Computed values

When Zn substituting for Al in HfGaAl2 in I4/mmm (1 in 18) is calculated with DFT-PBEsol, the density of states within about 0.4 eV of the Fermi level is 0.333 states/eV per atom.
When a neutral vacant nickel site (VNi) (next to 3 Mo, 2 Ni and 5 Si) in Ni2MoSi3 in Pmc21 (supercell size: 24 atoms) is calculated with OFR2, the density of states within about 0.4 eV of the Fermi level is 0.302 states/eV per atom.